Within CHGNet 0.3.0 (machine-learned potential), rutile (TiO2) (-1% axial strain in the [100] direction) is found to have a strain energy of 0.425 meV atom⁻¹ and a uniaxial normal stress (compression negative) of -1.187 GPa.

monoclinic ZrO2 ([010] axis strained by +2%, remaining dimensions unchanged) was studied in rigid-ion Morse (force field), where its strain energy equals 7.426 meV atom⁻¹ and its uniaxial normal stress (compression negative) equals 9.884 GPa.

Within revPBE+D3, AlN (-3% axial strain in the [11-20] direction) (remark: doubtful: it includes the strain energy of another functional's geometry) is found to have a strain energy of 2.352 meV atom⁻¹.

In2AlAs2Sb in P3m1 (-1.6% biaxial strain in the (0001) plane) was studied in MACE-MPA-0 (machine-learned potential), where its strain energy equals 4.402 meV atom⁻¹ and its average of the two in-plane principal stresses (tension taken as positive) equals -1.512 GPa.

zinc-blende CdSe in F-43m (-1.5% uniaxial strain along [001]) was studied in vdW-DF-C09, where its strain energy equals 0.252 meV atom⁻¹ and its uniaxial normal stress (compression negative) equals -0.303 GPa.

A 2D sheet of CaH2O2 (ε_biax = -1.5% in plane) was studied in PET-OMat-S (machine-learned potential), where its strain energy equals 2.053 meV atom⁻¹ and its mean normal membrane stress (tension positive) equals -0.981 N/m.

Within EDIP (force field), 21R-SiC in R3m, #160 (biaxially strained by +1.5% in the (11-20) plane, cell otherwise fixed) is found to have a strain energy of 8.068 meV atom⁻¹ and an average of the two in-plane principal stresses (tension taken as positive) of 8.161 GPa.

Sn2HfS6 in P-3m1, #164 (-3% (0001) biaxial strain) was studied in PET-OMAD-S+D3(BJ) (machine-learned potential), where its strain energy equals 20.17 meV atom⁻¹ and its average of the two in-plane principal stresses (tension taken as positive) equals -5.465 GPa.